Simulation summary

An O atom (bonded to 2 In and 1 Zn; 2.83 Å from the defect) at interstitial H (charge -1; as H on metal; nearest metals In at 1.8 Å, Zn at 2.0 Å, Zn at 2.4 Å, Zn at 2.5 Å and In at 3.2 Å) in amorphous InGaZnO4 of low density (5.24 g/cm³) was studied in r²SCAN (remark: such values missed their lab check; a learned potential made the glass; usually not the lowest form at this charge), where its C_Q(¹⁷O) equals 4.61 MHz and its EFG tensor asymmetry equals 0.80.
Within HSE06-D3//r2SCAN+rVV10, CO adsorbed on α-quartz SiO2(0001) with 9.7 geminal silanols per nm² (coverage 0.70 per nm², intact) (remark: the same calculation in r2SCAN+rVV10 missed its lab check) is found to have an energy of adsorption, negative when adsorption is favorable of -0.16 eV.
Within r²SCAN, O interstitial in 2:1:3 (In:Ga:Zn) amorphous In-Ga-Zn oxide (charge 0, as a peroxide ion, with O bonded to Ga at 1.91 Å, In at 2.38 Å, and O bonded to Zn at 2.01 Å, Zn at 2.02 Å, Zn at 2.15 Å) (remark: a learned potential made the glass) is found to have a length of the O-O bond of 1.481 Å, a maximum harmonic wavenumber ν̃_max of the defect atoms, host held fixed of 873 cm⁻¹ and a ⟨q_Bader⟩ of those O atoms of -0.69 e.
the Mo(C6H6)(a) → Mo(a) + C6H6(a) step on the Mo(110) slab with a pre-existing O adlayer of 10.7 atoms per nm² (in-plane cell area 1.12 nm²) was studied in r2SCAN+rVV10//rev-vdW-DF2 (remark: the same calculation in rev-vdW-DF2 missed its lab check on clean surfaces' barriers; the layer has a lower arrangement that the search missed; only an estimate, as no saddle converged), where its E_a from the adsorbed reactant equals 2.34 eV.
the formation of Me-amd* and Si* from SiC(CH3)(NCH3)2* on the (10-11) surface of ruthenium (Me-amd: N,N'-dimethylacetamidinate) was studied in rev-vdW-DF2 (remark: this method missed its lab check), where its E_a from the adsorbed reactant equals 0.10 eV.
Br on O's site in monoclinic HfO2 [P21/c] (on the O site with 3 Hf neighbours at a mean 2.08 Å, net spin 1 μB at charge +4 and 0 μB at charge +3) was studied in r²SCAN (remark: it has rearranged away from the named sites; one charge is never the lowest (negative U); one charge would lose its carrier to a band; such energies were too low in their lab check), where its vertical emission energy for radiative electron capture at charge state +4 equals 4.18 eV.